First-principles data

O vacancy in the vicinity of the a-InGaZnO4/a-SiO2 interface (model no. 2) (mixed Ga/In/Zn coordination (1/1/1), 4.4 Å inside a-InGaZnO4 from interface 2) was studied in HSE06 (remark: one site in one model; one charge is only metastable; the defect moves or rebonds away from this site; a nearby site is lower; a lower state of another sort isn't counted; not converged with the cell's size; a lower structure may be missing; this method missed its lab check), where its defect level (+2/+1) above EV of a-InGaZnO4 equals 4.13 eV, its trap level (+2/+1) below EC of a-InGaZnO4 equals -1.51 eV, its defect level (+2/+1) above EV of a-SiO2 equals 4.88 eV and its trap level (+2/+1) below EC of a-SiO2 equals 2.60 eV.
Within TASK, an O vacancy with added S near the interface of amorphous Al2O3 on amorphous InGaZnO4 (2.0 Å into the amorphous Al2O3 from interface 1) (remark: one site in one model; a metastable level in HSE06; the same calculation in HSE06 missed its lab check) is found to have a defect level (+2/+1) above EV of a-InGaZnO4 of 1.83 eV and a defect level (+1/0) above EV of a-InGaZnO4 of 0.44 eV.